- SnCaCu₂Se₃S (space group Cm): DFT (LDA) m_e* 0.10 m_e